Calculated properties

Cd2Mg4S2Te3Se (Cm) by HSE06 => mean Cd–neighbor distance (4 nearest neighbors) 2.743 Å